First-principles data

| Crystal | Space group | Case | Method | Largest lasting moment of a d shell in the paramagnet [μB] | Largest instantaneous moment of a d shell [μB] | Mass enhancement of the quasiparticles |
|---|---|---|---|---|---|---|
| tetragonal TiNbCoSi2 | I-4m2 | at 2.5 GPa | PBEsol+DMFT | 0.658 | 1.735 | 1.590 |
| trigonal MgLaNi2Ge2 | P-3m1 | - | PBEsol+DMFT | 0.061 | 0.962 | 1.167 |